First-principles data

gadolinium-doped Hf0.5Zr0.5O2 in the polar Pca2_1 phase, Gd on 12.5% of cation sites with compensating V_O on 3.12% of O sites, coherently strained (111) film, -2% biaxial, disorder represented by one Hf14Zr14Gd4O62 quasirandom cell, single ferroelectric domain, 1-axis long, 3-axis parallel to the fluorite-referenced polarization by r2SCAN+rVV10 => e33^clamped-ion 0.50 C/m², ion-relaxation contribution to e33 -1.69 C/m², elastic constant C33 without internal-strain relaxation 439 GPa
polar o-ZrO2 co-doped on the cation sublattice with Ge (3.12%) and Ti (3.12%), fully relaxed, one Zr30GeTiO64 special quasirandom structure (SQS), single-domain, x_1 along the long axis and x_3 along P, with P referenced to fluorite by r2SCAN+rVV10 => e33^clamped-ion 0.63 C/m², ion-relaxation contribution to e33 -2.68 C/m², elastic constant C33 without internal-strain relaxation 431 GPa
wurtzite AlN with Mg on 16.7% of the cation sites and Hf on 16.7% of the cation sites, (0001) film at +3% biaxial strain, one quasi-random Al32Mg8Hf8N48 cell, single domain by r2SCAN+rVV10 => e33^clamped-ion -0.23 C/m², ion-relaxation contribution to e33 3.74 C/m², elastic constant C33 without internal-strain relaxation 353 GPa
polar o-Hf0.5Zr0.5O2 co-doped on the cation sublattice with Ga (3.12%) and Ta (3.12%), fully relaxed, one Hf15Zr15GaTaO64 special quasirandom structure (SQS), single-domain, x_1 along the long axis and x_3 along P, with P referenced to fluorite by r2SCAN+rVV10 => e33^clamped-ion 0.63 C/m², ion-relaxation contribution to e33 -2.25 C/m², elastic constant C33 without internal-strain relaxation 442 GPa
polar orthorhombic (Pca21) HfO2, (011) film at +2% biaxial strain, single domain, axis 1 the long one and 3 along the polarization as counted from fluorite by r2SCAN+rVV10 => e33^clamped-ion 0.61 C/m², ion-relaxation contribution to e33 -2.28 C/m², elastic constant C33 without internal-strain relaxation 434 GPa
polar orthorhombic ZrO2 containing Si on 3.12% of cation sites and uncompensated V_O on 1.56% of O sites, fully relaxed, one Zr31SiO63 special quasirandom structure (SQS), single-domain, x_1 along the long axis and x_3 along P, with P referenced to fluorite by r2SCAN+rVV10 => e33^clamped-ion 0.62 C/m², ion-relaxation contribution to e33 -2.39 C/m², elastic constant C33 without internal-strain relaxation 422 GPa
wurtzite-type GaN with indium substituted on 33.3% of the cation sites, (0001) film, biaxial strain ε = -3%, one Ga32In16N48 quasirandom cell, no domain walls by r2SCAN+rVV10 => e33^clamped-ion -0.94 C/m², ion-relaxation contribution to e33 1.56 C/m², elastic constant C33 without internal-strain relaxation 456 GPa
wurtzite-type AlN with ytterbium substituted on 16.7% of the cation sites, σ = 0, monodomain, single SQS configuration, Al40Yb8N48 by r2SCAN+rVV10 => e33^clamped-ion -0.47 C/m², ion-relaxation contribution to e33 2.34 C/m², elastic constant C33 without internal-strain relaxation 414 GPa
calcium-doped Hf0.5Zr0.5O2 in the polar Pca2_1 phase, Ca on 3.12% of cation sites with compensating V_O on 1.56% of O sites, fully relaxed, one Zr16Hf15CaO63 special quasirandom structure (SQS), single-domain, x_1 along the long axis and x_3 along P, with P referenced to fluorite by r2SCAN+rVV10 => e33^clamped-ion 0.60 C/m², ion-relaxation contribution to e33 -1.98 C/m², elastic constant C33 without internal-strain relaxation 430 GPa
wurtzite-type Al0.75Sc0.25N containing Si at 6.25% of cation sites and charge-balancing cation vacancies at 2.08% of cation sites, (0001) film, biaxial strain ε = 0%, one Al32Sc12Si3N48 quasirandom cell, no domain walls by r2SCAN+rVV10 => e33^clamped-ion -0.50 C/m², ion-relaxation contribution to e33 2.73 C/m², elastic constant C33 without internal-strain relaxation 399 GPa
chromium-doped HfO2 in the polar Pca2_1 phase, Cr on 6.25% of cation sites with compensating V_O on 1.56% of O sites, fully relaxed, one Hf30Cr2O63 special quasirandom structure (SQS), single-domain, x_1 along the long axis and x_3 along P, with P referenced to fluorite by r2SCAN+rVV10 => e33^clamped-ion 0.60 C/m², ion-relaxation contribution to e33 -2.06 C/m², elastic constant C33 without internal-strain relaxation 448 GPa
In/La co-substituted wurtzite AlN with cation-site fractions of 12.5% In and 12.5% La, σ = 0, monodomain, single SQS configuration, Al36In6La6N48 by r2SCAN+rVV10 => e33^clamped-ion -0.62 C/m², ion-relaxation contribution to e33 2.17 C/m², elastic constant C33 without internal-strain relaxation 389 GPa
lutetium-doped ZrO2 in the polar Pca2_1 phase, Lu on 6.25% of cation sites with compensating V_O on 1.56% of O sites, coherently strained (111) film, +2% biaxial, disorder represented by one Zr30Lu2O63 quasirandom cell, single ferroelectric domain, 1-axis long, 3-axis parallel to the fluorite-referenced polarization by r2SCAN+rVV10 => e33^clamped-ion 0.58 C/m², ion-relaxation contribution to e33 -1.86 C/m², elastic constant C33 without internal-strain relaxation 406 GPa
wurtzite AlN with La on 16.7% of the cation sites, (0001) film at -1% biaxial strain, one quasi-random Al40La8N48 cell, single domain by r2SCAN+rVV10 => e33^clamped-ion -0.69 C/m², ion-relaxation contribution to e33 1.71 C/m², elastic constant C33 without internal-strain relaxation 413 GPa
noncentrosymmetric orthorhombic Pca2₁ polymorph of ZrO2, (101)-oriented film, ε = -3% (biaxial), monodomain, x1 along the long cell axis, x3 along P referenced to fluorite by r2SCAN+rVV10 => e33^clamped-ion 0.66 C/m², ion-relaxation contribution to e33 -2.95 C/m², elastic constant C33 without internal-strain relaxation 439 GPa
wurtzite-type GaN with yttrium substituted on 33.3% of the cation sites, (0001) film, biaxial strain ε = 0%, one Ga32Y16N48 quasirandom cell, no domain walls by r2SCAN+rVV10 => e33^clamped-ion -0.80 C/m², ion-relaxation contribution to e33 2.68 C/m², elastic constant C33 without internal-strain relaxation 335 GPa
polar orthorhombic (Pca21) ZrO2 with N on 1.56% of the anion sites and F on 1.56% of the anion sites, unstressed Zr32O62NF supercell, single-domain, long axis labelled 1, positive 3 along the polarization relative to the fluorite parent phase by r2SCAN+rVV10 => e33^clamped-ion 0.64 C/m², ion-relaxation contribution to e33 -2.14 C/m², elastic constant C33 without internal-strain relaxation 423 GPa
Zn/Hf co-substituted wurtzite AlN with cation-site fractions of 16.7% Zn and 16.7% Hf, (0001) film, biaxial strain ε = -1%, one Al32Zn8Hf8N48 quasirandom cell, no domain walls by r2SCAN+rVV10 => e33^clamped-ion -0.65 C/m², ion-relaxation contribution to e33 2.51 C/m², elastic constant C33 without internal-strain relaxation 433 GPa
wurtzite-type Al0.75Sc0.25N with lanthanum substituted on 16.7% of the cation sites, (0001) film, biaxial strain ε = +1%, one Al28Sc12La8N48 quasirandom cell, no domain walls by r2SCAN+rVV10 => e33^clamped-ion -0.59 C/m², ion-relaxation contribution to e33 2.84 C/m², elastic constant C33 without internal-strain relaxation 324 GPa
wurtzite-type GaN with lanthanum substituted on 8.33% of the cation sites, (0001) film, biaxial strain ε = -1%, one Ga44La4N48 quasirandom cell, no domain walls by r2SCAN+rVV10 => e33^clamped-ion -0.97 C/m², ion-relaxation contribution to e33 1.76 C/m², elastic constant C33 without internal-strain relaxation 426 GPa
aluminum-doped HfO2 in the polar Pca2_1 phase, Al on 12.5% of cation sites with compensating V_O on 3.12% of O sites, coherently strained (001) film, 0% biaxial, disorder represented by one Hf28Al4O62 quasirandom cell, single ferroelectric domain, 1-axis long, 3-axis parallel to the fluorite-referenced polarization by r2SCAN+rVV10 (remark: a more distorted form of the stress-free polar phase is lower) => e33^clamped-ion 0.49 C/m², ion-relaxation contribution to e33 -2.96 C/m², elastic constant C33 without internal-strain relaxation 450 GPa
Ca/Zr co-substituted wurtzite AlN with cation-site fractions of 16.7% Ca and 16.7% Zr, (0001) film, biaxial strain ε = -2%, one Al32Ca8Zr8N48 quasirandom cell, no domain walls by r2SCAN+rVV10 => e33^clamped-ion -0.64 C/m², ion-relaxation contribution to e33 2.00 C/m², elastic constant C33 without internal-strain relaxation 391 GPa
wurtzite Al0.75Sc0.25N with Y on 16.7% of the cation sites, stress-free, one quasi-random Al28Sc12Y8N48 cell, single domain by r2SCAN+rVV10 => e33^clamped-ion -0.50 C/m², ion-relaxation contribution to e33 3.04 C/m², elastic constant C33 without internal-strain relaxation 339 GPa
Pca2_1 Hf0.5Zr0.5O2:Y with 6.25% Y on the cation sublattice and 1.56% compensating plus 1.56% uncompensated V_O on the O sublattice, fully relaxed, one Hf15Zr15Y2O62 special quasirandom structure (SQS), single-domain, x_1 along the long axis and x_3 along P, with P referenced to fluorite by r2SCAN+rVV10 => e33^clamped-ion 0.59 C/m², ion-relaxation contribution to e33 -2.17 C/m², elastic constant C33 without internal-strain relaxation 424 GPa
wurtzite-type ZnO with magnesium substituted on 33.3% of the cation sites, (0001) film, biaxial strain ε = -1%, one Zn32Mg16O48 quasirandom cell, no domain walls by r2SCAN+rVV10 => e33^clamped-ion -0.52 C/m², ion-relaxation contribution to e33 1.81 C/m², elastic constant C33 without internal-strain relaxation 310 GPa
oxygen-deficient ferroelectric o-phase Hf0.75Zr0.25O2 (Pca2_1), uncompensated, O-site vacancy fraction 6.25%, fully relaxed, one Hf24Zr8O60 special quasirandom structure (SQS), single-domain, x_1 along the long axis and x_3 along P, with P referenced to fluorite by r2SCAN+rVV10 => e33^clamped-ion 0.61 C/m², ion-relaxation contribution to e33 -2.47 C/m², elastic constant C33 without internal-strain relaxation 418 GPa
oxygen-deficient ferroelectric o-phase ZrO2 (Pca2_1), uncompensated, O-site vacancy fraction 1.56%, Zr32O63 supercell, -2% biaxial strain in the (111) film plane, monodomain, long axis in direction 1 and fluorite-referenced polarization in direction 3 by r2SCAN+rVV10 => e33^clamped-ion 0.67 C/m², ion-relaxation contribution to e33 -3.10 C/m², elastic constant C33 without internal-strain relaxation 431 GPa
wurtzite-type Al0.75Sc0.25N with yttrium substituted on 8.33% of the cation sites, (0001) film, biaxial strain ε = +2%, one Al32Sc12Y4N48 quasirandom cell, no domain walls by r2SCAN+rVV10 => e33^clamped-ion -0.36 C/m², ion-relaxation contribution to e33 3.27 C/m², elastic constant C33 without internal-strain relaxation 342 GPa
polar orthorhombic (Pca21) HfO2 with Gd on 6.25% of the cation sites, Ce on 3.12% of the cation sites and compensating vacancies on 1.56% of the O sites, stress-free, one quasi-random Hf29Gd2CeO63 cell, single domain, axis 1 the long one and 3 along the polarization as counted from fluorite by r2SCAN+rVV10 => e33^clamped-ion 0.56 C/m², ion-relaxation contribution to e33 -1.92 C/m², elastic constant C33 without internal-strain relaxation 436 GPa
polar orthorhombic (Pca21) ZrO2 with Si on 6.25% of the cation sites and Ce on 6.25% of the cation sites, stress-free, one quasi-random Zr28Si2Ce2O64 cell, single domain, axis 1 the long one and 3 along the polarization as counted from fluorite by r2SCAN+rVV10 => e33^clamped-ion 0.57 C/m², ion-relaxation contribution to e33 -2.67 C/m², elastic constant C33 without internal-strain relaxation 418 GPa
Mg/Hf co-substituted wurtzite GaN with cation-site fractions of 8.33% Mg and 8.33% Hf, σ = 0, monodomain, single SQS configuration, Ga40Mg4Hf4N48 by r2SCAN+rVV10 => e33^clamped-ion -0.83 C/m², ion-relaxation contribution to e33 2.08 C/m², elastic constant C33 without internal-strain relaxation 423 GPa
barium-doped ZrO2 in the polar Pca2_1 phase, Ba on 3.12% of cation sites with compensating V_O on 1.56% of O sites, coherently strained (111) film, +1% biaxial, disorder represented by one Zr31BaO63 quasirandom cell, single ferroelectric domain, 1-axis long, 3-axis parallel to the fluorite-referenced polarization by r2SCAN+rVV10 => e33^clamped-ion 0.61 C/m², ion-relaxation contribution to e33 -2.11 C/m², elastic constant C33 without internal-strain relaxation 400 GPa